DFT results

rock-salt MnO
functional: G0W0 from HSE06
smallest same-spin direct gap from G0W0 on top of HSE06: 4.32 eV
energy separation between spin-up and spin-down conduction band minima from one-shot GW on HSE06: 0.00 eV
bandgap from single-shot GW on top of HSE06: 3.71 eV
valence band edge spin splitting (HSE06+G0W0): 0.00 eV
measured: band gap 3.7 eV

rhombohedral Bi6WO12 (R-3, no. 148)
functional: G0W0 with spin-orbit coupling
calculated Eg: 3.00 eV

monoclinic Mg2ZnAs2 (P21/m, no. 11)
functional: r²SCAN
calculated Eg: 0.94 eV

orthorhombic MgCoNi(100) slab (Amm2, no. 38)
functional: r²SCAN
surface energy: 1.83 J m-2

orthorhombic Sc2Pt5Al (Pbam, no. 55)
functional: r²SCAN
elastic shear modulus: 43 GPa
Young's modulus: 121.3 GPa

cubic perovskite KMgH3
functional: r²SCAN
ΔEf: -0.36 eV atom⁻¹

V9O22 (P21/m)
functional: r²SCAN
remark: the magnetic order is undecided
magnetic moment: 0.03 μ_B/atom

tetragonal ThCo2Sn2(001) slab (P4/nmm, no. 129)
functional: r²SCAN
E_vac − EF: 4.35 eV

LiZrGa (P4/nmm)
functional: the relaxation of a second structure type (r2SCAN)
DFT energy gap shift ΔEg on adopting the C1_b (half-Heusler) structure: 0.00 eV
volume change on transformation to the half-Heusler structure: 11.2 %

hexagonal YCuPb (P63mc, no. 186)
functional: r²SCAN
volume: 22.4 A^3/atom

cubic Ga8BiAs7 (F-43m, no. 216)
functional: r²SCAN
ΔEf: -0.36 eV atom⁻¹

Ba4Bi2O9 (P63/mmc), (11-24) surface
functional: r²SCAN
ionization energy: 3.57 eV

GaVO3 (P63/mmc)
functional: r2SCAN+DMFT on the frontier bands at 600 K, paramagnetic
Eg (paramagnetic, frontier-band DMFT): 2.62 eV
long-lived local moment from DMFT on the frontier bands: 2 μB

cotunnite-type BaBr2
functional: HSE06
calculated Eg: 5.34 eV

Heusler MgNi2In(110) slab, spin-unpolarized
functional: r²SCAN
E_vac − EF: 4.31 eV

LaFe4P12 (Im-3)
functional: r²SCAN
magnetic moment: 0.00 μ_B/atom